Calculated properties

[r2SCAN+rVV10] SnNiHf4 in P4/mcc, (101)-oriented surface, 4.2 Å film: electronic density of states near the Fermi level (within about 0.2 eV) = 0.822 states/eV per atom
[hybrid DFT (HSE06)] CoZr2Sc, thin (100)-oriented layer, about 9 Å thick (on the ordered crystal's own axes), with Ir for the outermost Co: electronic density of states near the Fermi level (within about 0.2 eV) = 0.625 states/eV per atom, spin polarization around the Fermi energy = 0.48 %, max. atomic spin moment m_s = 1.111 Bohr magnetons
[DFT (PBEsol)] Zr6SiSb2 in P-62m, (10-10)-oriented surface, 13.0 Å film: electronic density of states near the Fermi level (within about 0.2 eV) = 0.820 states/eV per atom
[r2SCAN+SOC] ZnMoZrHf in P4mm: electronic density of states near the Fermi level (within about 0.2 eV) = 0.862 states/eV per atom, average v_F = 3.723 10⁵ m/s